Co₄MnY [F4̄3m], neutral cobalt-on-yttrium antisite defect, 24-atom simulation cell by r²SCAN+rVV10 -> density of states N(E) averaged over approximately E_F ± 0.4 eV 0.768 states/eV per atom, spin polarization near the Fermi level -64.91 %, maximum site-projected spin moment 3.898 μ_B
Ti₂CoGe₂ [P4/mbm] by r2SCAN -> volume per atom 14.6 Å³ per atom
MoWS₃Se [P6̄m2] by r²SCAN+D3(BJ) -> lattice parameter along the a axis 3.199 Å, unit-cell parameter c 25.10 Å
CoCu2Al3 [P3m1], (11-20) surface, 4.1 Å film by PBEsol -> surface energy 1.66 J m⁻²
PdPtGe [P63mc], neutral Pt interstitial, 36-atom cell by PBEsol -> density of states N(E) averaged over approximately E_F ± 0.4 eV 0.370 states/eV per atom
CdBeSe₂ [P4̄m2], neutral beryllium self-interstitial, 32-atom simulation cell by HSE06 -> computed width of the largest electronic gap close to E_F 1.497 eV, computed energy gap between occupied and unoccupied states 1.497 eV
ZrO₂I₂ [P1̄] by SevenNet-l3i5+D3(BJ) (machine-learned potential) -> volume per atom 26.2 Å³ per atom
Zn₂HgSeTe₂ [Pm] by r²SCANh -> computed width of the largest electronic gap close to E_F 1.039 eV, computed energy gap between occupied and unoccupied states 1.039 eV
Fr2RbNbTe4 [I-42m], (100) surface, 13.8 Å film by HSEsol (remark: doubtful: the cells may differ in a second way, such as a distortion that only some of them made, so their differences needn't come from the stated change) -> CBM depth below vacuum 3.48 eV
AlCo₂Ti, film with its surfaces parallel to the (100) planes, ≈9-Å-thick layer with the outermost Al substituted by Ni, indices in the ordered crystal's lattice basis by PBEsol (remark: doubtful: the cells may be in different spin or electronic states, so their differences needn't come from the stated change) -> total magnetic moment per atom 0.19 Bohr magnetons per atom
NbRb₂Cl₆ [Fm3̄m], chlorine-site iodine, 1/24 substitution by r2SCAN -> lattice parameter along the a axis 10.16 Å, average distance from the dopant site to its nearest neighbor 2.782 Å, volumetric strain based on volume per atom 2.781 %
Sn₄Ti₆Y [R3̄m], (101̄1)-oriented surface, 4.8 Å slab by PBEsol -> computed band gap E_g 0.00 eV